DFT results

formula & method & remark & result \\
\hline
NaRhO2(10-14) with a Cs2HgO2(001) overlayer & r2SCAN+rVV10 & - & separation work 0.452 J m-2; shortest interatomic distance across the interface 2.30 Å; interface dipole Δ -2.73 eV \\
Fm-3m ScSe(100) on Pnma Ca2GeO4(010) & r2SCAN+rVV10 & this method failed a lab check: work of separation & separation work 0.998 J m-2 \\
P4/nmm NaMgAs(001) on R3m CsGeI3(11-20) & r2SCAN+rVV10 & - & separation work 0.169 J m-2; shortest interatomic distance across the interface 2.98 Å; interface dipole Δ -1.07 eV \\
ZrS2(0001) with a MgTi2O5(001) overlayer & r2SCAN+rVV10 & - & separation work 0.310 J m-2; shortest interatomic distance across the interface 2.88 Å; interface dipole Δ -0.220 eV \\